Within r²SCAN+rVV10, a C atom (in C4H10AlO; bonded to 3 H and Al) of the adsorbed product of the step O-H* + AlMe2(OiPr) → O-AlMe(OiPr)* + CH4 on α-cristobalite SiO2(101) with 4.9 single silanols per nm² (coverage 0.61 per nm²) (remark: the product may have lower forms) is found to have a shortest C–H bond of 1.09 Å, a longest C-H bond distance of 1.10 Å, a d(C–Al) of 1.94 Å and a z − z(top heavy atom of the adsorbate-free surface) of 2.3 Å.
A C atom (bonded to 3 H and Si; one of 3 alike) of intact adsorbed SiMe3(NMe2) on clean (100)-oriented TiN surface (surface concentration Γ = 0.86 nm⁻²) was studied in r²SCAN+rVV10, where its shortest C–H bond equals 1.09 Å, its longest C-H bond distance equals 1.10 Å, its d(C–Si) equals 1.87 Å and its z − z(top heavy atom of the adsorbate-free surface) equals 2.9 Å.
A C atom (in C4H8O; bonded to 2 H and 2 C; one of 2 alike) of reacted butanal (inserted into a surface Si-N bond) on non-crystalline Si₃N₄ functionalized with NH₂ at 4.3 groups/nm² and NH at 4.3 groups/nm² (surface concentration Γ = 0.86 nm⁻²) was studied in r²SCAN+rVV10 (remark: one small patch, and a learned potential made the glass; the surface is metastable, as it has a lower form; other products may be lower), where its shortest C–H bond equals 1.09 Å, its longest C-H bond distance equals 1.10 Å, its C–C bond length equals 1.52 Å and its z − z(top heavy atom of the adsorbate-free surface) equals 1.6 Å.
A C atom (in C13H17HfO; bonded to 3 H and C; C-C 1.47 Å) of reacted Hf(MeCp)2Me(OMe) (split into C13H17HfO (on Ru) and CH3 (on Ru)) on pristine Ru(0001) (surface concentration Γ = 0.63 nm⁻²) was studied in r²SCAN+rVV10 (remark: other products may be lower), where its shortest C–H bond equals 1.09 Å, its longest C-H bond distance equals 1.13 Å and its z − z(top heavy atom of the adsorbate-free surface) equals 2.7 Å.
A C atom (bonded to 2 H, C and Ga) of intact adsorbed GaEt3 on pristine Mo(110) (surface concentration Γ = 0.89 nm⁻²) was studied in r²SCAN+rVV10 (remark: at best metastable, as a reacted form is lower), where its shortest C–H bond equals 1.09 Å, its longest C-H bond distance equals 1.13 Å, its C–C bond length equals 1.53 Å, its d(C–Ga) equals 2.01 Å and its z − z(top heavy atom of the adsorbate-free surface) equals 2.8 Å.